Simulation summary

DFT (r2SCAN) predicts that a neutral Cd-on-Te antisite (next to 4 Zn) in CdZn3Te4 (P-4m2) (32-atom cell, from the pure elements) has a formation energy of 3.6 eV.
hybrid DFT (HSE06) gives a neutral tin-site vacancy (next to 3 C and 1 Si) in Sn₂Si₇C (R3m) (40-atom cell, from the pure elements) (remark: doubtful: it includes the strain energy of another functional's geometry) a formation energy of 4.4 eV.
hybrid DFT (HSE06) predicts that a neutral Sr vacancy in Sr2Zr2Sb2OF2 (I4/mmm) (36-atom cell, from the pure elements) (remark: doubtful: it includes the strain energy of another functional's geometry) has a formation energy of 3.6 eV.
rVV10 gives a neutral molybdenum-site vacancy in TaMoS₃Se (P3̄m1) (36-atom cell, from the pure elements) a formation energy of 5.1 eV.
r2SCAN+D3(BJ) gives a neutral H interstitial in ZrPd5Ag2 (I4/mmm) (32-atom cell, from the pure elements) a formation energy of 0.1 eV.
rev-vdW-DF2 gives a neutral Sr vacancy (14-fold site) in Sr5InGe2 (Fmmm) (32-atom cell, from the pure elements) (remark: doubtful: it includes the strain energy of another functional's geometry) a formation energy of 1.5 eV.
hybrid DFT (HSE06) predicts that a neutral selenium-site vacancy (next to 6 Sc) in CaSc₄Se₅ (C2/m) (30-atom cell, from the pure elements) (remark: doubtful: it includes the strain energy of another functional's geometry) has a formation energy of 4.1 eV.
DFT (r2SCAN) gives a neutral C-on-Cl antisite in a sheet of CoC4N2H4Cl2 (26-atom cell, from the pure elements) (remark: doubtful) a formation energy of 4.9 eV.